First-principles data

r2SCAN gives rhombohedral ordered Mg0.2Hg0.4Zn0.4Se [R3m] (at the lattice parameters of CdHg2Zn2Se5) a Voigt–Reuss–Hill shear modulus of 18.74 GPa, a Young's modulus (Voigt–Reuss–Hill average) of 49.93 GPa, an elastic tensor component C11 of 73.92 GPa, an elastic tensor component C12 of 37.19 GPa and an elastic tensor component C13 of 33.15 GPa.